DFT results

r2SCAN+rVV10 predicts that Ca2Sb2S5 in P21/c has a bulk over shear modulus of 1.78, a longitudinal sound speed of 4.34 km/s, a transverse sound speed of 2.46 km/s, a mean sound speed of 2.74 km/s, a Debye temperature of 278 K and a minimum lattice thermal conductivity of 0.60 W/(m K).

DFT (r2SCAN) gives CoGaGe in Pnma, no. 62 (remark: metallic, and in good metals electrons carry most of the heat) a bulk over shear modulus of 2.11, a longitudinal sound speed of 5.13 km/s, a transverse sound speed of 2.77 km/s, a mean sound speed of 3.09 km/s, a Debye temperature of 378 K and a minimum lattice thermal conductivity of 1.0 W/(m K).